Computed values

HSE03 run on Sn2GeSe2S in Cm (remark: doubtful) finished: harmonic average of the effective mass of holes over crystal directions = 0.179 m₀
HSE03 run on CaLaPt4 in F-43m finished: average DOS within approximately ±0.2 eV of the Fermi level = 0.681 states/eV per atom
r²SCAN run on VP₄ in C2/c, -1.6% (100) biaxial strain finished: cell volume per atom = 15 Å³ per atom
SCAN+rVV10 run on WTiSi₃C₅ in P3m1, -0.8% [112̄0] uniaxial strain finished: cell volume per atom = 11 Å³ per atom